Calculated properties

crystal & space group & system & theory & remark & result \\
\hline
MgIr4NiGa2 & P4/mmm & neutral Ga vacancy defect (site 2 of 2), 32-atom cell & GGA-PBEsol & - & density of states within about 0.4 eV of the Fermi level 0.716 states/eV per atom; spin polarisation near the Fermi level 0.98 %; net spin moment of the cell 4.37 μB; largest spin moment on one atom 0.583 μB \\
CmSe2 & P4/nmm & Te atom occupying a Se lattice site (8-fold site), 1 in 16 & LDA & - & density of states within about 0.4 eV of the Fermi level 0.315 states/eV per atom; spin polarisation near the Fermi level -43.12 %; net spin moment of the cell 54.94 μB; largest spin moment on one atom 6.629 μB \\
NbIr & P4/mmm & Na substituting for Nb, 1 in 16 & LDA & - & density of states within about 0.4 eV of the Fermi level 0.862 states/eV per atom \\
Co2Te2ClBr & Pmm2 & neutral Te vacancy (site 2 of 2), 24-atom cell & r2SCAN+rVV10 & doubtful & density of states within about 0.4 eV of the Fermi level 0.386 states/eV per atom \\